At the HSE06 hybrid DFT level, HfZr2Se3Te3 in Cm (remark: doubtful: it includes the strain energy of another functional's geometry) shows an energy of formation of -1.29 eV per atom.
According to TM, SrMgNI in P3̄m1 has an energy of formation of -0.93 eV per atom.
At the DFT-LDA level, CuIn in P63/mmc (remark: without LO-TO splitting) shows a top optical phonon of 262 cm⁻¹.
At the SCAN level, YLuNi₂Sb₂ in P4̄m2 (1 + 1 superlattice) (remark: doubtful: it includes the strain energy of another functional's geometry) shows an energy of formation of -0.99 eV per atom.
According to HSE06 hybrid DFT, Pd₃PtAg₂S₆ in P3̄m1 (at 16 GPa) has a volume of 15.9 Å³ per atom.
At the DFT (PBEsol) level, Cd₄HgS₄Te in I4̄m2 shows a volume of 26.5 Å³ per atom.
At the vdW-DF-cx level, Al5PAsSb3 in R3m (remark: doubtful: it includes the strain energy of another functional's geometry) shows an energy of formation of -0.24 eV per atom.
According to DFT (PBEsol), KNaLi2Be4Sb4 in C2/m has a hole mass (harmonic mean over directions) of 0.287 m_e, a shear modulus (Hill average) of 23.95 GPa, a Young's modulus (Hill average) of 59.29 GPa, a highest zone-centre vibration of the computed cell of 515.6 cm⁻¹, a Poisson's ratio (Hill average) of 0.238 and a longitudinal speed of sound in a polycrystal of 4.145 km/s.
According to DFT (PBEsol), KLiS in P63/mmc has a volume of 22.2 Å³ per atom.
According to DFT (PBEsol), Sc3InO in Pm-3m has a resistivity at 300 K of 26.0 μΩ cm.
At the DFT (PBEsol) level, Co₃Al₂ in R3̄m (remark: without LO-TO splitting) shows a top optical phonon of 400 cm⁻¹.
At the mBJ level, Ba₃Ga₂O₆ in I4/mmm shows a hole mass (harmonic mean over directions) of 1.374 m_e.